tetragonal Ca1 P2 Ru2 in I4/mmm (with the lattice vectors of CaRu2As2) was studied in DFT (LDA), where its density of states within about 0.2 eV of the Fermi level equals 0.269 states/eV per atom.
Within DFT-PBEsol, cubic Ag1 In2 Ni1 in Fm-3m is found to have a formation energy of 0.0 eV per atom.
cubic perovskite CsCaF3 in Pm-3m was studied in DFT-PBEsol, where its lowest optical phonon at the zone centre (negative if imaginary) equals 85.86 cm⁻¹, its mean lattice thermal conductivity at 300 K equals 2.413 W/(m K) and its mean lattice thermal conductivity at 300 K with a single isotope of each element equals 2.424 W/(m K).
Within DFT-PBEsol, rorisite (CaFCl) in P4/nmm (under biaxial strain of +3% in the (001) plane, other dimensions fixed) is found to have an energy relative to the unstrained cell of 11.08 meV/atom and a mean in-plane stress, positive in tension of 3.675 GPa.
Within r2SCAN+SOC, tetragonal Ba1 Cu2 Se2 in I4/mmm (-1% (001) biaxial strain) is found to have an electron effective mass of 0.25 electron masses.
zinc-blende BeSe in F-43m was studied in DFT (LDA), where its Poisson's ratio (Hill average) equals 0.226, its longitudinal speed of sound in a polycrystal equals 5.986 km/s, its transverse speed of sound in a polycrystal equals 3.562 km/s and its elastic Debye temperature equals 461.1 K.
Within DFT-r2SCAN, ZrTaNb2N4 in P4mm is found to have a volume of 11 Å³ per atom.
Within DFT-PBE, orthorhombic C2 Ta1 W1 in Imm2 is found to have a density of states within about 0.2 eV of the Fermi level of 0.587 states/eV per atom and a mean Fermi velocity of 3.246 10⁵ m/s.
CaF2-type NiSi2 (-2.25% [001] uniaxial strain, lateral dimensions fixed) was studied in DFT-PBEsol, where its resistivity times mean free path, ρλ (in the basal plane) equals 12.77 10⁻¹⁶ Ω m², its resistivity times mean free path, ρλ (along c) equals 14.56 10⁻¹⁶ Ω m², its energy relative to the unstrained cell equals 4.205 meV/atom and its uniaxial stress, positive in tension equals -4.705 GPa.
NbTaMo in I4mm (on the lattice of NbWMo) was studied in DFT-PBEsol, where its resistivity from phonons at 300 K (in the basal plane) equals 7.353 μΩ cm, its resistivity from phonons at 300 K (along c) equals 10.31 μΩ cm, its electron-phonon coupling constant λ equals 0.478 and its electrons' mean free path at 300 K equals 8.449 nm.
Within DFT-PBEsol, monoclinic Cu1 La1 O2 in C2/m (remark: doubtful: it relaxed to a cell whose proportions differ from the given one's by over 8%) is found to have a shear modulus (Hill average) of 26.85 GPa, a Young's modulus (Hill average) of 74.49 GPa, an elastic constant C11 of 165.2 GPa, an elastic constant C12 of 71.21 GPa, an elastic constant C13 of 80.67 GPa and an elastic constant C33 of 205.0 GPa.
Ti2CO in R-3m (on the lattice of Ti2CN) was studied in DFT-PBEsol, where its resistivity times mean free path, ρλ (in the basal plane) equals 6.646 10⁻¹⁶ Ω m² and its resistivity times mean free path, ρλ (along c) equals 17.51 10⁻¹⁶ Ω m².